Simulation summary

[rev-vdW-DF2] cyclo[CH(SiI3)CHCHCHCH]* → cyclo[CH(SiI2)CHCHCHCH]* + I* on Ni-terminated δ-Ni2Si(100) (axes b < a < c) (remark: this method missed its lab check): activation barrier relative to the adsorbed reactant = 0.05 eV, E_TS − E(gas-phase reactant) = -2.68 eV